{"compound": "YNiAl5", "space_group": "P4/mmm, No. 123", "method": "MS-PBEl", "formation energy from the elements [eV/atom]": -0.45}
{"compound": "HfNbCrN3", "space_group": "C2/m, No. 12", "method": "GGA-PBEsol", "remark": "not the ground state", "formation energy from the elements [eV/atom]": -1.18}
{"compound": "Rh3Cu", "space_group": "I4/mmm, No. 139", "method": "optB88-vdW", "remark": "doubtful: it includes the strain energy of another functional's geometry", "formation energy from the elements [eV/atom]": 0.09}
{"compound": "ZrW2MoSe5S3", "space_group": "Pm, No. 6", "method": "GAM", "remark": "doubtful: it includes the strain energy of another functional's geometry", "formation energy from the elements [eV/atom]": -0.30}
{"compound": "Cu2HgGeTe2S2", "space_group": "Pmn21", "method": "GGA-PBEsol", "formation energy from the elements [eV/atom]": -0.16}
{"compound": "LiCa5Zn5Sn", "space_group": "Imm2, No. 44", "method": "AM05", "formation energy from the elements [eV/atom]": -0.17}
{"compound": "In2SnTeO8", "space_group": "Cmmm, No. 65", "method": "DFT-LDA", "remark": "doubtful: it includes the strain energy of another functional's geometry", "formation energy from the elements [eV/atom]": -1.79}
{"compound": "TiTa5W6", "space_group": "Immm, No. 71", "method": "HSE", "remark": "doubtful: it includes the strain energy of another functional's geometry", "formation energy from the elements [eV/atom]": -0.04}
{"compound": "AuGaTe2", "space_group": "Ibam", "method": "PET-OMAD-S+D3(BJ) (machine-learned potential)", "remark": "doubtful: it relaxed to a cell whose proportions differ from the given one's by over 8%", "formation energy from the elements [eV/atom]": -0.11}
{"compound": "TiCrAlC", "space_group": "P-6m2, No. 187", "method": "HSE", "remark": "doubtful: it includes the strain energy of another functional's geometry", "formation energy from the elements [eV/atom]": -0.22}
{"compound": "La3Cu", "space_group": "P4/mmm, No. 123", "method": "optB88-vdW", "remark": "doubtful: it includes the strain energy of another functional's geometry", "formation energy from the elements [eV/atom]": -0.08}
{"compound": "Co2GaSn3", "space_group": "Fmm2", "method": "BEEF-vdW", "formation energy from the elements [eV/atom]": -0.04}
{"compound": "ordered Ga0.2Al0.8P0.4As0.6", "space_group": "Imm2, No. 44", "method": "PET-OMat-S (machine-learned potential)", "formation energy from the elements [eV/atom]": -0.50}
{"compound": "MgScZrIr", "space_group": "F-43m, No. 216", "method": "GGA-PBEsol", "formation energy from the elements [eV/atom]": -0.46}
{"compound": "Sc4Cu4Al4InSn3", "space_group": "Immm, No. 71", "method": "GGA-PBEsol", "formation energy from the elements [eV/atom]": -0.38}
{"compound": "PbBiSbO6", "space_group": "P312, No. 149", "method": "SCAN", "formation energy from the elements [eV/atom]": -1.24}